Calculated properties

crystal  symmetry  case  functional  result
InAlTe2IBr  P3m1  -  HSE  calculated smallest direct band-gap energy Eg,dir 2.22 eV; calculated electronic band gap Eg with SOC included 1.71 eV
wurtzite BeS  -  temperature: 300  r²SCAN  phonon thermal conductivity along the c axis at 300 K from r2SCAN Boltzmann transport calculations 115.94 W/m-K
Ga2SnTe  I-42d  start: r²SCAN, carriers: holes  G0W0 from r2SCAN, with spin-orbit coupling where it matters, averaged at 300 K, over all directions  average effective mass of holes in one-shot GW 0.37 mₑ
K2Sn2O3  C2/m  -  r2SCAN+rVV10  modulus of elasticity in shear 21 GPa; tensile modulus 52 GPa
Be2SiO4  R-3  temperature: 300  Boltzmann equation in PET-MAD, on a structure that the potential relaxed and DFT didn't  mean lattice thermal conductivity κL at 300 K (BTE, machine learning potential) 59.67 W/m-K; maximum directional lattice thermal conductivity κ_lat at T = 300 K (BTE with MLIP force constants) 79.62 W/m-K; κL along the lowest-κ direction at 300 K (MLIP, BTE) 49.70 W/m-K; ratio of largest to smallest principal lattice thermal conductivity at 300 K from the phonon Boltzmann equation with a machine-learnt potential 1.60; κL,avg (300 K, isotopically pure, BTE, MLIP) 60.18 W/m-K; MLIP-BTE average phonon linewidth normalized by frequency at 300 K 0.30 %
InWO4  Pmn21  -  r²SCAN  magnetic moment 0.00 Bohr magnetons per atom
CaCoRh2O5  Cmcm  -  r2SCAN+U with the gap of HSE06, with independent particles  thin-film extinction coefficient (k) at λ = 365 nm 0.25; film refractive index at 365 nm 3.11
LaCu4P3  P4/nmm  -  r²SCAN  ΔEf -0.56 eV/atom
Ti8Ta5N15  P-1  -  r²SCAN  plasma frequency anisotropy ωp,mid/ωp,max along the principal axes 0.79; total solar absorptance of a smooth, flat surface 38 %; daylight transmittance at a film thickness of 10 nm 52 %; −ε1/ε2 at 633 nm 1.16; reflectance (633 nm) 70 %; polarised reflectance contrast ΔR at 633 nm 3 points
Po2Te3  R-3m  -  GGA-PBEsol  calculated band gap Eg 0.00 eV
RbNbSe3  P212121  -  r2SCAN+rVV10  volumetric mass density 5.01 g/cm3; signed distance to the hull of all other phases (positive above) 39 meV atom⁻¹; cohesive energy Ec 4.23 eV/atom
LaAuSc2Te6  Cmc21  -  r²SCAN  volumetric mass density 5.73 g/cm3; signed distance to the hull of all other phases (positive above) 108 meV atom⁻¹; cohesive energy Ec 4.03 eV/atom
Zr3B4S  P63/mmc  -  phonons alone in r2SCAN, at 300 K  electron MFP at 300 K from r²SCAN 29.0 nm
BaLa2Sc2Ru2As2O5  I4/mmm  -  anisotropic Eliashberg theory in r2SCAN  Tc (anisotropic Eliashberg, r2SCAN) 4.1 K
V3WS6  P6322  -  r2SCAN+rVV10  largest atom-resolved magnetic moment 2.13 Bohr magnetons; spontaneous magnetization 0.00 T; energy by which FM order is favored over the best competing order -32 meV per magnetic atom
Na5CuSb2  R-3m  -  r²SCAN  ΔEf -0.45 eV/atom